Computed values

Task: estimate the DFT (r2SCAN) result for Sc4FeCu3 (P4/mmm).
Answer: crystal density 5.26 g cm⁻³

Task: estimate the r2SCAN+rVV10 result for Nb₂Se₃ (P3m1).
Answer: occupation n_4d per Nb atom 4.3, centroid of the occupied Nb 4d PDOS (E_F = 0) -3.04 eV, occupation n_4p per Se atom 4.3 and centroid of the occupied Se 4p PDOS (E_F = 0) -4.05 eV

Task: estimate the DFT (r2SCAN) result for CaPd₂Sn₂ (C2/m).
Answer: DOS at the Fermi level (SOC included) 0.32 per eV per atom

Task: estimate the DFT (r2SCAN) result for Sc₄SbN₂S (P6̄m2).
Answer: mean Bader effective charge Q_B of Sc 1.65 e, mean Bader effective charge Q_B of Sb -1.11 e, mean Bader effective charge Q_B of N -2.03 e and mean Bader effective charge Q_B of S -1.44 e

Task: estimate the DFT (r2SCAN) result for lithium nitridoferrate(II) (P1̄).
Answer: E_above_hull 103 meV atom⁻¹, cohesive energy per atom 3.32 eV/atom and crystal density 2.21 g cm⁻³

Task: estimate the r2SCAN+U result for MnV₂O₄ (P2₁/c).
Answer: E_f -2.35 eV/atom

Q: What does r2SCAN+rVV10 give for Bi₄SiTe₇ (P3̄m1)?
A: The main component V_zz of the EFG tensor at Si is 0.151 ×10²¹ V/m² and the asymmetry parameter of the electric field gradient at Si is 0.00.

Task: estimate the DFT (r2SCAN) result for Ca8CuN2 (C2/m).
Answer: abs(C_Q) for N 0.468 MHz and highest zero-field quadrupole resonance frequency of the N nuclei 0.388 MHz